When an In atom (bonded to 6 O; 3.60 Å from the defect) at an O vacancy holding two H (charge +2; as one H on metal and a hydroxyl; the missing O was bonded to 2 In and 1 Zn; nearest metals In at 2.1 Å, In at 2.1 Å, Zn at 2.6 Å, Zn at 3.6 Å and Zn at 3.6 Å) in low-density amorphous structure of InGaZnO4 at 5.53 grams per cubic centimetre is calculated with r2SCAN meta-GGA (remark: such values missed their lab check, which had only other elements; a learned potential made the glass), the QCC C_Q for In-115 is -162 MHz and the EFG asymmetry parameter η is 0.40.
When the reaction SiF2* → SiF* + F* on Si-terminated C49-TiSi2(021) (axes a < c < b) is calculated with optB88-vdW//rev-vdW-DF2 (remark: not checked against measurements), the reaction energy for separately adsorbed reactants and products is -0.02 eV.